Calculated properties

Within r²SCAN, CoNi3 in R-3m is found to have a longitudinal acoustic velocity (polycrystalline average) of 6.264 km s⁻¹, a polycrystalline shear wave velocity of 3.399 km s⁻¹ and a Debye temperature derived from elastic moduli of 514.8 K.

Within GGA-PBEsol, Y5ScGa2O2 in Amm2 is found to have a longitudinal acoustic velocity (polycrystalline average) of 5.318 km s⁻¹, a polycrystalline shear wave velocity of 3.079 km s⁻¹ and a Debye temperature derived from elastic moduli of 376.7 K.

Within GGA-PBEsol, LaYTa2O8 in C2 is found to have a longitudinal acoustic velocity (polycrystalline average) of 5.638 km s⁻¹, a polycrystalline shear wave velocity of 2.998 km s⁻¹ and a Debye temperature derived from elastic moduli of 426.2 K.

Within PET-MAD-S 1.6 (machine-learned potential), BaAgSi in P2_13 is found to have a longitudinal acoustic velocity (polycrystalline average) of 3.656 km s⁻¹, a polycrystalline shear wave velocity of 1.855 km s⁻¹ and a Debye temperature derived from elastic moduli of 204.9 K.

Within GGA-PBEsol, Mn2AuN in R-3m is found to have a longitudinal acoustic velocity (polycrystalline average) of 5.318 km s⁻¹, a polycrystalline shear wave velocity of 2.713 km s⁻¹ and a Debye temperature derived from elastic moduli of 402.0 K.

MgHgZn6S4Se4 in Fmm2 was studied in GGA-PBEsol, where its longitudinal acoustic velocity (polycrystalline average) equals 4.479 km s⁻¹, its polycrystalline shear wave velocity equals 2.270 km s⁻¹ and its Debye temperature derived from elastic moduli equals 270.9 K.

Within MACE-MPA-0 (machine-learned potential), ordered InSb0.75P0.25 in P-43m is found to have a longitudinal acoustic velocity (polycrystalline average) of 3.584 km s⁻¹, a polycrystalline shear wave velocity of 1.838 km s⁻¹ and a Debye temperature derived from elastic moduli of 190.1 K.

TaNbPd12Zn2 in I4/mmm was studied in GGA-PBEsol, where its longitudinal acoustic velocity (polycrystalline average) equals 5.098 km s⁻¹, its polycrystalline shear wave velocity equals 2.611 km s⁻¹ and its Debye temperature derived from elastic moduli equals 356.2 K.

Within GGA-PBEsol, ordered AlP0.6As0.4 in C2 is found to have a longitudinal acoustic velocity (polycrystalline average) of 6.875 km s⁻¹, a polycrystalline shear wave velocity of 3.833 km s⁻¹ and a Debye temperature derived from elastic moduli of 457.3 K.

Within GGA-PBEsol, Ga3Al2NP4 in Cm is found to have a longitudinal acoustic velocity (polycrystalline average) of 6.750 km s⁻¹, a polycrystalline shear wave velocity of 3.833 km s⁻¹ and a Debye temperature derived from elastic moduli of 483.3 K.

Zr8OsRu in P-1 was studied in GGA-PBEsol, where its longitudinal acoustic velocity (polycrystalline average) equals 4.726 km s⁻¹, its polycrystalline shear wave velocity equals 2.467 km s⁻¹ and its Debye temperature derived from elastic moduli equals 302.8 K.

Within GGA-PBEsol, FeIrCo4 in Pmmm (remark: not the ground state) is found to have a longitudinal acoustic velocity (polycrystalline average) of 5.621 km s⁻¹, a polycrystalline shear wave velocity of 3.103 km s⁻¹ and a Debye temperature derived from elastic moduli of 460.6 K.

Hf3UN4 in Pm-3m was studied in GGA-PBEsol, where its longitudinal acoustic velocity (polycrystalline average) equals 5.912 km s⁻¹, its polycrystalline shear wave velocity equals 3.424 km s⁻¹ and its Debye temperature derived from elastic moduli equals 493.9 K.

Within GGA-PBEsol, Mg4Hf4Sb3As in Amm2 is found to have a longitudinal acoustic velocity (polycrystalline average) of 4.052 km s⁻¹, a polycrystalline shear wave velocity of 2.229 km s⁻¹ and a Debye temperature derived from elastic moduli of 264.7 K.

In3Bi3Te5Se in Cm was studied in r²SCAN, where its longitudinal acoustic velocity (polycrystalline average) equals 2.286 km s⁻¹, its polycrystalline shear wave velocity equals 1.261 km s⁻¹ and its Debye temperature derived from elastic moduli equals 128.3 K.

Within SG4, Na2ScSbSe2S2 in P2/m is found to have a longitudinal acoustic velocity (polycrystalline average) of 4.572 km s⁻¹, a polycrystalline shear wave velocity of 2.672 km s⁻¹ and a Debye temperature derived from elastic moduli of 312.8 K.

Co2Pt7 in Fmmm was studied in GGA-PBEsol, where its longitudinal acoustic velocity (polycrystalline average) equals 4.645 km s⁻¹, its polycrystalline shear wave velocity equals 2.375 km s⁻¹ and its Debye temperature derived from elastic moduli equals 327.3 K.

Within GGA-PBEsol, ZrTi3V6Ir2 in R3m is found to have a longitudinal acoustic velocity (polycrystalline average) of 5.936 km s⁻¹, a polycrystalline shear wave velocity of 3.013 km s⁻¹ and a Debye temperature derived from elastic moduli of 408.2 K.

Be2Zn2TeS3 in Cm was studied in GGA-PBEsol, where its longitudinal acoustic velocity (polycrystalline average) equals 5.599 km s⁻¹, its polycrystalline shear wave velocity equals 3.130 km s⁻¹ and its Debye temperature derived from elastic moduli equals 392.1 K.

Ga2Al2PSb2As in Pmm2 was studied in r²SCAN, where its longitudinal acoustic velocity (polycrystalline average) equals 5.165 km s⁻¹, its polycrystalline shear wave velocity equals 2.997 km s⁻¹ and its Debye temperature derived from elastic moduli equals 337.7 K.

Zr4Fe2As3 in Amm2 was studied in r²SCAN, where its longitudinal acoustic velocity (polycrystalline average) equals 5.645 km s⁻¹, its polycrystalline shear wave velocity equals 3.191 km s⁻¹ and its Debye temperature derived from elastic moduli equals 408.3 K.

Mg4Cd2Y3Ag3 in Imm2 was studied in GGA-PBEsol, where its longitudinal acoustic velocity (polycrystalline average) equals 4.088 km s⁻¹, its polycrystalline shear wave velocity equals 2.156 km s⁻¹ and its Debye temperature derived from elastic moduli equals 260.1 K.

Within PET-MAD-S 1.6 (machine-learned potential), Al4GaNP4 in Imm2 is found to have a longitudinal acoustic velocity (polycrystalline average) of 7.595 km s⁻¹, a polycrystalline shear wave velocity of 4.428 km s⁻¹ and a Debye temperature derived from elastic moduli of 555.5 K.

NaLi2Ba3SbBi2 in Amm2 was studied in GGA-PBEsol, where its longitudinal acoustic velocity (polycrystalline average) equals 3.086 km s⁻¹, its polycrystalline shear wave velocity equals 1.805 km s⁻¹ and its Debye temperature derived from elastic moduli equals 185.3 K.